AgCu$_{3}$Sr$_{2}$Te$_{4}$ in C222 | HSE06 (remark: doubtful: the cell and its end members may not have kept one structure) | enthalpy of mixing ΔH$_{mix}$ from the I4/mmm end members SrAg$_{2}$Te$_{2}$ and SrCu$_{2}$Te$_{2}$ 14.53 meV atom⁻¹
Sr2CuAg3Te4 in C222 | r²SCAN0 (remark: doubtful: it includes the strain energy of another functional's geometry) | enthalpy of mixing ΔH$_{mix}$ from the I4/mmm end members SrAg$_{2}$Te$_{2}$ and SrCu$_{2}$Te$_{2}$ 15.50 meV atom⁻¹